DFT results

According to HSEsol, CoScSi2Zr(001) (C2/m) (8.2 Å film) has a DOS within ~0.2 eV of EF of 0.667 states/eV per atom. According to r2SCAN+D3(BJ), HSe2V (R3m) has a length of lattice vector a of 3.239 Å, a lattice parameter c of 19.67 Å, a mass density of 5.850 g/cm³, a mean nearest-neighbor separation of 2.190 Å and an average distance between Se and its 6 nearest neighbours of 2.512 Å. At the OFR2 level, neutral V(Si) in CuSiSr2 (R3m) (28-atom cell) shows a DOS within ~0.4 eV of EF of 0.678 states/eV per atom. According to DFT (r2SCAN), Nb(W) in sodium tungstate (I41/amd) (1 in 4) has a length of lattice vector a of 6.437 Å, a lattice parameter c of 9.124 Å, an average bond length at the dopant site (4 nearest neighbors) of 1.855 Å and a relative change in volume per atom of 0.928 %. According to hybrid DFT (HSE06), Ag3BiTe4 (C2/m) has a DOS within ~0.4 eV of EF of 0.343 states/eV per atom. At the DFT (r2SCAN) level, the (001) surface of Nb3Ga2C (P4132) (7.0 Å film) shows an E_vac − EF of 3.86 eV. According to hybrid DFT (HSE06), La3N6V2(101) (I4/mmm) (11.4 Å film) (remark: doubtful: it includes the strain energy of another functional's geometry) has a surface energy per unit area of 1.23 J/m^2. According to SevenNet-0 (machine-learned potential), P(S) in Cu3NbS2Te2 (Cmm2) (1 in 8) has a substitutional energy of 1.13 eV.